DFT results

- HfO2 (Pca21), C on O's site next to F on O's site, in its lowest form at each charge: DD-r²SCAN (remark: unreliable, as a carrier is only weakly bound; not checked against measurements) strain derivative of the defect formation energy, dE_f/dε, for biaxial tension in the (001) plane, q = -3, E_F at the VBM -128 meV/%, formation energy change per unit tensile strain under [100] uniaxial stress, q = -3, E_F at the valence band maximum 26 meV/%
- sapphire (Al₂O₃), C_{O}, most favourable atomic arrangement for each defect charge: r²SCAN (remark: the supercell may bias an open shell's anisotropy; not checked against measurements) strain derivative of the defect formation energy, dE_f/dε, for biaxial tension in the (001) plane, q = -1, E_F at the VBM -259 meV/%, minimum ∂E_form/∂ε over orientations, uniaxial tension along [100] with lateral relaxation, charge state -1, Fermi level at E_v -109 meV/%, max ∂E_form/∂ε for [100] uniaxial stress, tension positive, maximum taken over orientations, charge state q = -1, ε_F = VBM -82 meV/%